Simulation summary

We ran r²SCAN on HSE06 geometries on an oxygen divacancy (VO–VO) in ferroelectric orthorhombic hafnia (charge -1, spin 1/2, on the O site with 4 Hf at a mean 2.18 Å and the O site with 4 Hf at a mean 2.18 Å, about C1 symmetry, nucleus: Hf with 6 O at 2.09 to 2.33 Å, 3.39 Å from the atom with the most spin) (remark: this charge is never the stable one; the electron may be partly the host's own) and found that its atomic spin population (Voronoi partitioning) is 0.088 electrons.
We ran r²SCAN on HSE06 geometries on the complex formed by arsenic on the silicon site and oxygen on the carbon site (AsSi–OC) in 4H-silicon carbide in P6₃mc (4H polytype, charge +2, spin 1/2, on the hexagonal site of C and the quasi-cubic site of Si, about Cs symmetry, nucleus: C with 4 Si at 1.87 to 1.89 Å, 4.64 Å from the atom with the most spin) and found that its atomic spin population (Voronoi partitioning) is 0.025 electrons.
When the complex formed by carbon on the silicon site and phosphorus on the silicon site (CSi–PSi) in beta-silicon nitride in P6₃/m (charge 0, spin 1/2, about C1 symmetry, nucleus: Si with 4 N at 1.75 to 1.78 Å, 2.99 Å from the atom with the most spin) is calculated with PBEsol on HSE06 geometries, the atomic spin population (Voronoi partitioning) is 0.028 electrons.
When F on O's site next to F on O's site in α-quartz SiO2 in P3221 (charge +1, spin 1/2, about C1 symmetry, nucleus: Si with 2 O at 1.58 Å and 2 F at 1.59 to 1.86 Å, 2.84 Å from the atom with the most spin) is calculated with r²SCAN on HSE06 geometries (remark: this charge is never the stable one), the atomic spin population (Voronoi partitioning) is 0.205 electrons.
We ran r²SCAN on HSE06 geometries on interstitial Os in diamond cubic Si in Fd-3m (charge -1, spin 1/2, about D2d symmetry, nucleus: Si with 4 Si at 2.30 to 2.39 Å and 1 Os at 2.46 Å, 2.46 Å from the atom with the most spin, mean of 4 alike) and found that its atomic spin population (Voronoi partitioning) is 0.082 electrons.
When a silicon antisite on the hafnium site (SiHf) in zircon-type hafnium silicate (charge +1, spin 1/2, about C1 symmetry, nucleus: Si with 5 O at 1.74 to 1.87 Å and 1 Si at 2.54 Å, part of the defect, 3.05 Å from the atom with the most spin) is calculated with hybrid DFT (HSE06) (remark: a lower, rearranged state exists), the atomic spin population (Voronoi partitioning) is -0.002 electrons.
When the complex formed by an interstitial hydrogen atom and an oxygen self-interstitial (Hᵢ–Oᵢ) in hexagonal lanthana (charge 0, spin 1/2, about Cs symmetry, nucleus: La with 7 O at 2.32 to 2.68 Å, 2.32 Å from the atom with the most spin) is calculated with hybrid DFT (HSE06) (remark: this charge is never the stable one), the atomic spin population (Voronoi partitioning) is 0.026 electrons, the s-orbital spin population in the atom's PAW sphere is 0.003 electrons, the p-projected spin magnetization within the atom's PAW sphere is 0.008 electrons, the integrated d spin density inside the atomic PAW sphere is 0.012 electrons and the atomic f spin population ρ_f (PAW sphere) is 0.004 electrons.
We ran DD-PBE0 on HSE06 geometries on interstitial Ge in zinc-blende SiGe in F-43m (an ordered alloy, charge +1, spin 1/2, about Cs symmetry, nucleus: Si with 2 Si at 2.44 Å and 4 Ge at 2.47 to 2.62 Å, part of the defect and with the most spin) (remark: this charge is never the stable one) and found that its atomic spin population (Voronoi partitioning) is 0.275 electrons.